{"compound": "atomic C adsorbed on Si-terminated ZrSi2(021) (axes c < a < b)", "method": "r2SCAN+rVV10//rev-vdW-DF2", "remark": "the same calculation in rev-vdW-DF2 missed its lab check", "formation energy with CH4(g) and H2(g) as reference states [eV]": 1.46}
{"compound": "CH3NC(CH3)O(ads) on Ni(111)", "method": "RPBE//rev-vdW-DF2", "remark": "the same calculation in rev-vdW-DF2 missed its lab check", "formation energy relative to CH4(g), NH3(g), H2O(g) and H2(g) [eV]": 3.81}
{"compound": "F interstitial in amorphous In-Ga-Zn-O (In:Ga:Zn = 1:3:6)", "system": "mean over 3 sites with 1 Ga + 1 Zn around the defect's anion, Fermi level at the conduction band minimum, against ½F2", "method": "DFT-HSE06", "remark": "a learned potential made the glass; not checked against measurements", "defect formation energy E^f[X^q] for q = -1 [eV]": -3.53}
{"compound": "adsorbed cyclic C(CCH)CCHCHCH on the CoAl(110) surface exposing both Al and Co", "method": "optB88-vdW//rev-vdW-DF2", "remark": "the same calculation in rev-vdW-DF2 missed its lab check", "formation energy with CH4(g) and H2(g) as reference states [eV]": 7.84}
{"compound": "atomic N adsorbed on Co/Si-terminated CoSi(100)", "method": "r2SCAN+rVV10//rev-vdW-DF2", "remark": "the same calculation in rev-vdW-DF2 missed its lab check; the energy of spin polarization is rev-vdW-DF2's; the slab's lower magnetic state isn't used", "formation energy with NH3(g) and H2(g) as reference states [eV]": 0.77}
{"compound": "Ta(CH2) adsorbate on TaSi2(10-12), Si-terminated", "method": "r2SCAN+rVV10//rev-vdW-DF2", "remark": "the same calculation in rev-vdW-DF2 missed its lab check", "formation energy relative to Ta(s), CH4(g) and H2(g) [eV]": 1.08}
{"compound": "SiH–NiSi(010) adsorption system (nickel/silicon surface termination, Miller indices in the b < a < c setting)", "method": "RPBE//rev-vdW-DF2", "remark": "the same calculation in rev-vdW-DF2 missed its lab check", "formation energy with SiH4(g) and H2(g) as reference states [eV]": -0.57}
{"compound": "SiBrCl on Si-terminated hexagonal MoSi2(10-11)", "method": "r2SCAN+rVV10//rev-vdW-DF2", "remark": "the same calculation in rev-vdW-DF2 missed its lab check; some starts fell apart, so it may be short-lived", "formation energy relative to HCl(g), SiH4(g), HBr(g) and H2(g) [eV]": -2.70}
{"compound": "atomic H adsorbed on Al/Ni-terminated NiAl(110) precovered with 1.8 Ni(Cp) per nm²", "system": "cell cross-section 1.64 nm^2", "method": "rev-vdW-DF2", "remark": "this method missed its lab check on clean surfaces", "formation energy relative to H2(g) [eV]": -0.40}
{"compound": "hole-induced peroxide defect in amorphous InGaZnO4 (self-trapped holes, net charge +2)", "system": "localized within a few Å of an O site at the valence band maximum, originally coordinated by two Zn (1.87, 1.90 Å) and one In (2.06 Å), Fermi level at the CBM, referenced to the pristine film", "method": "DFT-HSE06", "remark": "a learned potential made the glass; not checked against measurements, and a related check on crystals missed; one site in one model", "defect formation energy E^f[X^q] for q = +2 [eV]": 3.86}
{"compound": "O at an interstitial site in amorphous Ga-Zn oxide (Ga:Zn = 1:2 at. ratio)", "system": "at a site where it rests at charge 0 as a peroxide ion, with O bonded to Zn at 1.97 Å, Ga at 2.21 Å, Zn at 2.24 Å, and O bonded to Zn at 1.93 Å, Zn at 2.00 Å, Fermi level at the conduction band minimum, against ½O2", "method": "DD-PBE0", "remark": "a learned potential made the glass; not checked against measurements, and a related check on crystals missed; one site in one model", "defect formation energy E^f[X^q] for q = 0 [eV]": 1.00}
{"compound": "BBB(ads) on Rh(111)", "method": "optB88-vdW//rev-vdW-DF2", "remark": "the same calculation in rev-vdW-DF2 missed its lab check", "formation energy with BH3(g) and H2(g) as reference states [eV]": -3.38}